DFT results

| crystal | functional | remark | BDE(0 K) [eV] |
|---|---|---|---|
| gas-phase dissociation ZrCl2(OtBu) → ZrCl(OtBu) + Cl | B2GP-PLYP-D3(BJ)//ωB97X-D3(BJ) | not checked against measurements; a ground state's spin is unsure | 5.43 |
| the gas-phase dissociation Al(NEtMe2) → Al + NEtMe2 | CCSD(T)//ωB97X-D3(BJ) | not checked against measurements | 0.66 |